Simulation summary

[DFT (PBEsol)] LaSe2 (space group P21/c): E_f = -1.79 eV atom⁻¹
[DFT (r2SCAN)] Zr3TiN4H4 (space group I4mm): E_f = -1.05 eV atom⁻¹
[SevenNet-0 (machine-learned potential)] BiNbO4 (space group Cmc21): E_f = -2.09 eV atom⁻¹
[SevenNet-0 (machine-learned potential)] NiCuAl3 (space group R3m): E_f = -0.25 eV atom⁻¹